First-principles data

compound & system & theory & remark & isotropic part of the 183W hyperfine tensor at the atom with the largest spin, charge state -1 [MHz] \\
\hline
W on Hf's site near the interface of amorphous HfO2 on monolayer WSe2 & 1.8 Å into the amorphous HfO2 from interface 1, at a site bonded to 5 O & HSE06+D3(BJ) & one site in one model; this method missed its lab check & 100.5 \\